Calculated properties

orthorhombic CuAsSe [Pnma], Si incorporated on the As sublattice (Si(As)), 1 in every 8 substituted | HSE06 (remark: doubtful: it includes the strain energy of another functional's geometry) | substitution energy 0.20 eV
tetragonal germanium disulfide [P4₂/nmc], Bi incorporated on the Ge sublattice (Bi(Ge)), 1 in every 8 substituted | MACE-MPA-0+D3(BJ) (machine-learned potential) | substitution energy 0.93 eV